amorphous mixed oxide of indium, gallium and zinc in the atomic proportions 2:1:1, Zn atom (bonded to 4 O at 1.92 to 2.14 Å), defect-free quenched configuration #4 | LAK on r2SCAN geometries (remark: such values missed their lab check; a learned potential made the glass) | ⁶⁷Zn quadrupolar coupling constant C_Q: 21.6 MHz
H-terminated Si0.5Ge0.5(100)-(2×1) (one H per dimer atom), reaction aniline → NHPh* + H* (by N-H scission, opening one of the surface's Si-Ge bonds), 1.22 nm² periodic slab, gas held at 10 Pa | transition-state theory on rev-vdW-DF2//r2SCAN+rVV10 (remark: this method missed its lab check on sticking probabilities; one random arrangement of the alloy) | Arrhenius activation energy Ea with the adsorbed state as initial state, T = 250 °C: 0.85 eV | log10 k_fwd (k_fwd in s⁻¹, adsorbed reactant) at 250 °C: 3.1 | log10 of the rate constant of the reverse reaction in s⁻¹ at 250 °C: 3.2 | log10 of the forward rate per site in s⁻¹ at 250 °C, ignoring the reverse reaction: -6.1
the gas-phase dissociation SnF(NH2)2⁻ → Sn(NH2)2 + F⁻ | ωB97M-V//ωB97X-D3(BJ) (remark: not checked against measurements) | energy change on dissociation at 0 K: 2.38 eV
Sr:HfO2 in the antipolar Pbca phase, 3.12 cation% Sr, with compensating V_O on 1.56% of O sites, epitaxially strained to the (111) plane of the polar phase at 0% biaxial strain, in its own lowest-energy orientation, single Hf31SrO63 SQS | HSE06 on r2SCAN+rVV10 geometries (remark: not checked against measurements) | energy above the polar Pca2_1 film: -15.2 meV per formula unit